Computed values

1. triclinic PtSi$_{4}$P$_{4}$ [P1]: DFT-PBEsol bulk modulus 100 GPa
2. trigonal Cd$_{6}$Zn$_{6}$S$_{9}$Te$_{2}$Se [P31m]: MACE-MPA-0 (machine-learned potential) bulk modulus 51 GPa